1. γ-Y2Si2O7 (P21/c), (010) surface, 5.4 Å film: PET-OMAD-S (machine-learned potential) surface energy σ 1.1 J m⁻²
2. orthorhombic WMo2 (Fmmm), (010) surface, 11.1 Å thick: PBEsol surface energy σ 3.2 J m⁻²
3. monoclinic Ni2GeSi (P2_1/m), (010) surface, 6.7 Å thick: PBEsol surface energy σ 1.9 J m⁻²
4. InGa2SbAs2 (P3m1), (11-20) surface, 10.7 Å film: MACE-MPA-0 (machine-learned potential) surface energy σ 0.5 J m⁻²
5. zinc-blende ZnTe, (110) surface, 17.2 Å thick: PBE (remark: doubtful: it includes the strain energy of another functional's geometry) surface energy σ 0.2 J m⁻² [observed: surface energy = 0.56 J/m² ((110) face, fracture energy, fracture experiments)]
6. rhombohedral Cu2InAlO4 (R-3m), (11-20) surface, 6.1 Å thick: r²SCAN (remark: doubtful: it includes the strain energy of another functional's geometry) surface energy σ 0.9 J m⁻²
7. theta-TaN (P-6m2), (11-20) surface, 8.8 Å thick: PET-OMAD-S (machine-learned potential) surface energy σ 3.1 J m⁻²
8. monoclinic Bi3SbSeTe5 (Cm), (010) surface, 6.5 Å thick: SevenNet-l3i5+D3(BJ) (machine-learned potential) (remark: doubtful: the cell's symmetry or starting geometry may have kept it from a lower structure) surface energy σ 0.5 J m⁻²
9. Heusler MnCo2Si, (110) surface, 3.9 Å thick: PBE (remark: doubtful: it includes the strain energy of another functional's geometry) surface energy σ 2.1 J m⁻²
10. hexagonal Na2LiSbO4 (P-6m2), (11-20) surface, 7.2 Å thick: PBEsol surface energy σ 0.2 J m⁻²
11. cubic CeS (Fm-3m), (110) surface, 5.9 Å thick: PBEsol surface energy σ 1.4 J m⁻²
12. fcc Co, (001) surface, 19.0 Å thick: WC (remark: doubtful: it includes the strain energy of another functional's geometry) surface energy σ 2.9 J m⁻² [observed: Co (Fm-3m): mean surface energy = 2.282 J/m² (high temperature, near melting point)]
13. VCoSi (Pnma), (100) surface, 8.8 Å film: MS2 (remark: doubtful: it includes the strain energy of another functional's geometry) surface energy σ 3.4 J m⁻²
14. tetragonal LaCu2Si2 (I4/mmm), (100) surface, 6.2 Å thick: r2SCAN+rVV10 (remark: doubtful: it includes the strain energy of another functional's geometry) surface energy σ 1.7 J m⁻²
15. thenardite (Na2SO4), (010) surface, 7.3 Å thick: PBEsol surface energy σ 0.4 J m⁻²
16. Ta2WMo2 (C2/m), (100) surface, 19.4 Å film: PET-OMAD-S (machine-learned potential) surface energy σ 3.1 J m⁻²